Computed values

Task: estimate the r²SCAN result for an O vacancy with added 2 H near the interface of SiO2 on Si(001) (model 2) (0.2 Å deep in a-SiO2, measured from interface 1) (remark: one site in one model; not checked against measurements).
Answer: binding energy (positive if bound) relative to 2 separate atoms of interstitial H 5.3 Å into the amorphous SiO2 (Fermi level at the VBM of Si) 3.45 eV, binding energy (positive if bound) relative to 2 separate atoms of interstitial H 5.3 Å into the amorphous SiO2 (Fermi level at mid-gap of Si) 4.21 eV and binding energy (positive if bound) relative to 2 separate atoms of interstitial H 5.3 Å into the amorphous SiO2 (Fermi level at the CBM of Si) 4.20 eV